DFT results

We ran DFT-r2SCAN on Cl substituting for Mo at the coincidence interface of tetragonal MoSi2(110) with β-Si3N4(0001) (substitutional at the Mo site under greatest compression, 0.53 nm² per solute, 3:1 supercell matching, rotation 29.9°, in-plane strain in Si3N4 of 3.1% and 2.8%) (remark: not checked against measurements; an idealized interface, with no sites tried inside the Si3N4; the solute relaxes over 1 Å off that site) and found that its segregation energy relative to a substitutional site in bulk MoSi2 (negative = favorable segregation) is -5.36 eV.

We ran ωB97M-V//ωB97X-D3(BJ) on the gas-phase ion-pair formation e⁻ + MoCl4(OtBu) → MoCl4⁻ + OtBu⁺ (rearranged) + e⁻ (remark: not checked against measurements) and found that its 0 K thermochemical limit for the reaction is 5.32 eV.

We ran r2SCAN-D4//ωB97X-D3(BJ) on dissociative electron attachment to gas-phase InI producing In⁻ and I (remark: not checked against measurements; an atom's spin-orbit lowering may be too small) and found that its 0 K thermochemical limit for the reaction is 2.81 eV.

When a freestanding ZrO2 membrane with (010) faces and 6 cation layers, derived from the polar oIII polymorph (Pca2_1) (polar axis along c, each face with 1 extra O in peroxide form per 27 Å² surface cell) is calculated with r2SCAN+rVV10 (remark: not checked against measurements), the average bond length d_avg in cation layer 1 from the surface (mean of both sides of the slab) is 2.134 Å, the average bond length d_avg in cation layer 2 from the surface (mean of both sides of the slab) is 2.125 Å and the average bond length d_avg in cation layer 3 from the surface (mean of both sides of the slab) is 2.148 Å.

We ran r2SCAN with HSE06 band edges on interstitial B in MgAl2O4 spinel (Fd-3m) (remark: a lower state may be missing; the host's gap may be too narrow) and found that its ε(+1/0) − E_v is 5.28 eV, its E_c − ε(+1/0) is 1.91 eV, its ε(0/-1) − E_v is 5.85 eV and its E_c − ε(0/-1) is 1.33 eV.

We ran harmonic transition-state theory on rev-vdW-DF2 on the reaction Cu(hfac)(vtms)* → Cu(hfac)* + vtms* on Al-terminated θ-CuAl2(001) (hfac: hexafluoroacetylacetonate, vtms: vinyltrimethylsilane, SiC5H12) (remark: this method missed its lab check on barriers; it probably has a faster way to split; only an estimate, as no saddle converged) and found that its log10 k_f(200 °C) in s⁻¹ is 3.4, its log10 k_f(300 °C) in s⁻¹ is 5.2, its log10 k_f(400 °C) in s⁻¹ is 6.6, its log10 of the backward rate constant in site⁻¹ s⁻¹ at 300 °C and unit coverages is -3.4 and its log10 γ at 300 °C, γ = reaction probability per gas-surface collision is 0.0.

When a Zn atom (bonded to 4 O; 2.75 Å from the defect) at an O vacancy (charge 0; the missing O was bonded to 2 In and 1 Zn; nearest metals In at 1.3 Å, In at 2.2 Å, Zn at 2.8 Å, Ga at 3.2 Å and In at 3.5 Å) in amorphous oxide with a metal composition of In:Ga:Zn = 3:1:1 is calculated with LAK on r2SCAN geometries (remark: such values missed their lab check; a learned potential made the glass; includes a lasting rearrangement of the glass), the ⁶⁷Zn quadrupolar coupling constant C_Q is -27.6 MHz.

When a freestanding HfO2 membrane with (100) faces and 6 cation layers, derived from the polar oIII polymorph (Pca2_1) (polar axis along c, clean surfaces) is calculated with r2SCAN+rVV10 (remark: not checked against measurements), the mean QTAIM charge of the cations in cation plane 1 from the surface (top and bottom averaged) is 2.59 e, the mean QTAIM charge of the cations in cation plane 2 from the surface (top and bottom averaged) is 2.65 e and the mean QTAIM charge of the cations in cation plane 3 from the surface (top and bottom averaged) is 2.66 e.

We ran B2GP-PLYP-D3(BJ)//ωB97X-D3(BJ) on the gas-phase ion-pair formation e⁻ + HfCl3(OPh) → HfCl3⁺ + OPh⁻ + e⁻ (remark: not checked against measurements) and found that its 0 K thermochemical limit for the reaction is 10.24 eV.

We ran r2SCAN on r2SCAN+rVV10 geometries on the reaction Ta-N + H2O → Ta-OH + H-N of one molecule with one Ta-N bond in Ta3N5 in the amorphous state (one typical site: 2.09 Å bond, attacked Ta with 5 N neighbors, leaving N with 4 Ta neighbors, angles to the bond 97°, 99° and 148°) (remark: barely checked against measurements; a learned potential made the glass; other bonds change too; probably about 0.2 eV too low, to judge by coupled cluster on molecules; the search is unsure in glasses with a metal; the attacked bond doesn't fully break) and found that its transition-state energy relative to the gas-phase molecule and pristine glass is 0.55 eV and its reaction barrier measured from the molecule's most stable state beside the bond is 0.83 eV.

We ran transition-state theory on rev-vdW-DF2//r2SCAN+rVV10 (no better than guessing on published processes) on the initial uptake of MoO2Cl2 after the inhibitor pyridine (100 Pa; a full layer wherever it stays) on bare Mo(110) surface relative to amorphous TiO2 with 4.1 OH nm⁻² (P_prec = 10 Pa) (remark: this method missed its lab check on sticking probabilities; first steps on ideal surfaces, not a film's selectivity; one patch of a glass that a learned potential made; this approach missed its lab check on selectivity; uptake on Mo(110) is rough; uptake on TiO2 may be too high) and found that its decadic logarithm of the uptake rate ratio r(Mo(110))/r(TiO2) at 250 °C is -2.3, its decadic logarithm of the uptake rate ratio r(Mo(110))/r(TiO2) at 400 °C is -2.5 and its decadic logarithm of the uptake rate ratio r(Mo(110))/r(TiO2) at 550 °C is -2.2.

When missing oxygen atom in amorphous In-Ga-Zn oxide with In, Ga and Zn in the atomic ratio 2:1:3 (N = 162 atoms, sample 5) is calculated with HISS (remark: a learned potential made the glass; not checked against measurements), the minimax barrier for long-range diffusion starting at the lowest-energy site, charge state +2 is 1.44 eV.

When the reaction CHCHCHCCCHO* + O* → CCHCHCCCHO* + OH* on Rh(211) is calculated with r2SCAN+rVV10//rev-vdW-DF2 (remark: not checked against measurements; the slab's lower magnetic state isn't used), the ΔE_rxn (species adsorbed separately) is -0.62 eV.

When the gas-phase reaction Mo(NtBu)2(OiPr)2 → Mo(NtBu)2H(OiPr) + Me2CO is calculated with transition-state theory on ωB97M(2)//PBE0-D3(BJ) (remark: not checked against measurements; the saddle lies below the separated products), the base-10 logarithm of the high-pressure limiting rate constant (in s⁻¹) at 200 °C is -2.2, the base-10 logarithm of the high-pressure limiting rate constant (in s⁻¹) at 300 °C is 0.6 and the base-10 logarithm of the high-pressure limiting rate constant (in s⁻¹) at 400 °C is 2.6.

We ran RPBE ΔSCF on r2SCAN+rVV10 geometries on an O atom (bonded to Ru) of intact adsorbed RuO4 on adsorbate-free W (110) facet (θ = 0.88 nm⁻²) (remark: its lab check passed, but had no case like this; partly dissociated, with a bond stretched by over 18%; at best metastable, as a reacted form is lower; a charge-transfer final state, so the main line may lie higher) and found that its BE(O 1s) relative to the Fermi edge with single-line experimental calibration is 530.07 eV.

When a freestanding Hf0.5Zr0.5O2 membrane with (101) faces and 6 cation layers, derived from the polar oIII polymorph (Pca2_1) (spontaneous polarization along c, Hf/Zr/Hf/Zr plane sequence, 3 H2O/37 Å² adsorbed on each face, 1 H⁺/37 Å² shifted from the + face to the − face) is calculated with r2SCAN+rVV10 (remark: not checked against measurements; sensitive to the arrangement of H; the k-mesh can miss a band edge), the IE (positive polar face) is 6.86 eV, the ionization energy (IE) at the face with negative polarization charge is 5.60 eV, the E_vac − E_CBM at the positive polar face is 2.30 eV, the electron affinity χ of the negatively poled surface is 1.04 eV and the calculated bandgap (counting any surface states) is 4.56 eV.